PBEsol, fully quasi-harmonic gives DyTl3 (Pm-3m, #221) a mean linear thermal expansion coefficient at room temperature (full QHA, PBEsol) of 23.8 ppm/K. PBEsol, fully quasi-harmonic gives Ba2KOSb (P4/mmm, #123) a mean linear thermal expansion coefficient at room temperature (full QHA, PBEsol) of 24.0 ppm/K.